## KF(100)/LaGaO3(100) heterojunction
r2SCAN+rVV10 with HSE06 band edges results
ΔE_v (KF relative to LaGaO3): -2.23 eV
ΔE_c (KF relative to LaGaO3): 0.669 eV

## P63/mmc LaSeF(10-10) on Fm-3m MgO(100)
r2SCAN+rVV10 with HSE06 band edges results
ΔE_v (LaSeF relative to MgO): 1.28 eV
ΔE_c (LaSeF relative to MgO): -2.96 eV

## LaOCl(001)/Pb2ZrTiO6(110) [perovskite (100)] heterojunction
r2SCAN+rVV10 with HSE06 band edges results
ΔE_v (LaOCl relative to Pb2ZrTiO6): -2.70 eV

## ferroelectric orthorhombic ZrO2(100)/CaSb2O6(10-12) heterojunction
r2SCAN+rVV10 with HSE06 band edges results
ΔE_v (ZrO2 relative to CaSb2O6): 0.621 eV
ΔE_c (ZrO2 relative to CaSb2O6): 1.32 eV

## R-3m Sb2Te3(0001) on P-4m2 Si3Ge(112) [diamond structure (110)]
r2SCAN+rVV10 with HSE06 band edges results
ΔE_v (Sb2Te3 relative to Si3Ge): 0.306 eV
ΔE_c (Sb2Te3 relative to Si3Ge): -0.307 eV

## NaCl(100)/Bi2In4S9(101) heterojunction, fit 2
r2SCAN+rVV10 with HSE06 band edges results
ΔE_v (NaCl relative to Bi2In4S9): -1.84 eV
ΔE_c (NaCl relative to Bi2In4S9): 2.54 eV

## TiO2(100) (P42/mnm)/SnS(100) heterojunction
r2SCAN+rVV10 with HSE06 band edges results
ΔE_v (TiO2 relative to SnS): -2.99 eV
ΔE_c (TiO2 relative to SnS): -0.845 eV

## MgGeN2(010)/c-BN(110) heterojunction
r2SCAN+rVV10 with HSE06 band edges results
ΔE_v (MgGeN2 relative to BN): -0.336 eV
ΔE_c (MgGeN2 relative to BN): -1.96 eV

## Fm-3m CaF2(110) on P-31m SrSb2O6(11-20)
r2SCAN+rVV10 with HSE06 band edges results
ΔE_v (CaF2 relative to SrSb2O6): -1.89 eV
ΔE_c (CaF2 relative to SrSb2O6): 2.74 eV

## KCl(100)/K2PtCl4(001) heterojunction
r2SCAN+rVV10 with HSE06 band edges results
ΔE_v (KCl relative to K2PtCl4): -1.60 eV
ΔE_c (KCl relative to K2PtCl4): 1.92 eV

## As2Se3(010)/Sr2SnS4(010) heterojunction, fit 3
r2SCAN+rVV10 with HSE06 band edges results
ΔE_v (As2Se3 relative to Sr2SnS4): 0.159 eV
ΔE_c (As2Se3 relative to Sr2SnS4): -1.46 eV

## Pnma CaZrO3(010) on Pm-3m PbTiO3(100)
r2SCAN+rVV10 with HSE06 band edges results
ΔE_v (CaZrO3 relative to PbTiO3): -1.07 eV
ΔE_c (CaZrO3 relative to PbTiO3): 1.86 eV

## GeSe(100)/K2HgO2(001) heterojunction
r2SCAN+rVV10 with HSE06 band edges results
ΔE_v (GeSe relative to K2HgO2): -0.190 eV
ΔE_c (GeSe relative to K2HgO2): -2.15 eV

## NaBr(100)/BaSnO3(100) heterojunction
r2SCAN+rVV10 with HSE06 band edges results
ΔE_v (NaBr relative to BaSnO3): 0.715 eV
ΔE_c (NaBr relative to BaSnO3): 3.47 eV

## trigonal SiO2(10-10)/AlF3(0001) heterojunction, fit 3
r2SCAN+rVV10 with HSE06 band edges results
ΔE_v (SiO2 relative to AlF3): 2.27 eV
ΔE_c (SiO2 relative to AlF3): -0.608 eV

## Pnma CaTiO3(001) on P31c Si3N4(10-10)
r2SCAN+rVV10 with HSE06 band edges results
ΔE_v (CaTiO3 relative to Si3N4): -2.17 eV
ΔE_c (CaTiO3 relative to Si3N4): -4.39 eV

## Fm-3m SrF2(110) on I-42d AgAlS2(103), fit 3
r2SCAN+rVV10 with HSE06 band edges results
ΔE_v (SrF2 relative to AgAlS2): -2.23 eV
ΔE_c (SrF2 relative to AgAlS2): 3.64 eV

## P-3m1 MgBr2(0001) on R-3c TeO3(0001)
r2SCAN+rVV10 with HSE06 band edges results
ΔE_v (MgBr2 relative to TeO3): 2.63 eV
ΔE_c (MgBr2 relative to TeO3): 4.94 eV

## CaMg2N2(10-11)/ZnSe(110) heterojunction
r2SCAN+rVV10 with HSE06 band edges results
ΔE_v (CaMg2N2 relative to ZnSe): 1.22 eV
ΔE_c (CaMg2N2 relative to ZnSe): 2.19 eV

## LiF(100)/hexagonal CdS(10-10) heterojunction
r2SCAN+rVV10 with HSE06 band edges results
ΔE_v (LiF relative to CdS): -3.65 eV
ΔE_c (LiF relative to CdS): 6.00 eV

## BaNiF6(10-10)/Ca4P2O(001) heterojunction
r2SCAN+rVV10 with HSE06 band edges results
ΔE_v (BaNiF6 relative to Ca4P2O): -3.47 eV
ΔE_c (BaNiF6 relative to Ca4P2O): -1.53 eV

## SrF2(110)/cubic CuI(110) heterojunction
r2SCAN+rVV10 with HSE06 band edges results
ΔE_v (SrF2 relative to CuI): -4.49 eV
ΔE_c (SrF2 relative to CuI): 2.03 eV

## BaF2(110)/trigonal SiO2(10-11) heterojunction, fit 2
r2SCAN+rVV10 with HSE06 band edges results
ΔE_v (BaF2 relative to SiO2): -1.23 eV
ΔE_c (BaF2 relative to SiO2): -0.254 eV

## CaS(100)/SiO2(110) (I-42d) heterojunction
r2SCAN+rVV10 with HSE06 band edges results
ΔE_v (CaS relative to SiO2): 3.19 eV
ΔE_c (CaS relative to SiO2): -1.24 eV

## Fm-3m RbI(100) on Fm-3m SrO(100)
r2SCAN+rVV10 with HSE06 band edges results
ΔE_v (RbI relative to SrO): -0.909 eV
ΔE_c (RbI relative to SrO): -1.08 eV

## ZnO(0001)A/cubic ZrO2(111) heterojunction, fit 2
r2SCAN+rVV10 with HSE06 band edges results
ΔE_v (ZnO relative to ZrO2): 1.11 eV
ΔE_c (ZnO relative to ZrO2): -1.37 eV

## ZrSiO4(100)/CuInO2(01-12) heterojunction
r2SCAN+rVV10 with HSE06 band edges results
ΔE_v (ZrSiO4 relative to CuInO2): -2.32 eV
ΔE_c (ZrSiO4 relative to CuInO2): 2.48 eV

## CdBr2(0001) [4H polytype]/YSF(0001) heterojunction
r2SCAN+rVV10 with HSE06 band edges results
ΔE_v (CdBr2 relative to YSF): -1.28 eV
ΔE_c (CdBr2 relative to YSF): -0.928 eV

## PtP2(110)/MoO3(100) heterojunction
r2SCAN+rVV10 with HSE06 band edges results
ΔE_v (PtP2 relative to MoO3): 2.37 eV
ΔE_c (PtP2 relative to MoO3): 0.923 eV

## MgCl2(0001)/SiS2(100) heterojunction
r2SCAN+rVV10 with HSE06 band edges results
ΔE_v (MgCl2 relative to SiS2): -2.03 eV
ΔE_c (MgCl2 relative to SiS2): 1.09 eV

## R-3m Ba2PCl(10-14) on F-43m InP(110)
r2SCAN+rVV10 with HSE06 band edges results
ΔE_v (Ba2PCl relative to InP): 0.356 eV
ΔE_c (Ba2PCl relative to InP): 0.789 eV

## ZnSe(110)/AlGa3N4(010) [wurtzite (11-20)] heterojunction
r2SCAN+rVV10 with HSE06 band edges results
ΔE_v (ZnSe relative to AlGa3N4): 0.733 eV
ΔE_c (ZnSe relative to AlGa3N4): -0.658 eV